In(acac)3 adsorbed on α-cristobalite SiO2(101) with 4.9 single silanols per nm², associative (non-dissociative) adsorption at 0.61 nm⁻² by r²SCAN+rVV10 -> deformation energy of the surface 0.25 eV, adsorbate contribution to the deformation energy 0.08 eV, interaction energy of the deformed adsorbate and surface -1.82 eV, E_ads,nl (nonlocal dispersion part of the adsorption energy) -0.61 eV